Simulation summary

Calculations on SiF2 on O-precovered Mo(110) (10.7 O/nm²) (1.12 nm² cell) with rev-vdW-DF2 (remark: the layer rearranges into a higher form than its reference, and a lower one may exist; the layer has a lower arrangement that the search missed) yield a shortest F-Mo distance (adsorbate F, surface Mo) of 2.42 Å, a shortest Si-Mo distance (adsorbate Si, surface Mo) of 2.48 Å and a longest F-Si bond length in the adsorbate of 1.67 Å.